Calculated properties

Y3MgCa2Te3Se3 in Cm by r2SCAN+SOC (remark: doubtful: it includes the strain energy of another functional's geometry) → energy of mixing from CaYTeSe and MgYTeSe in the R3m structure 9.221 meV/atom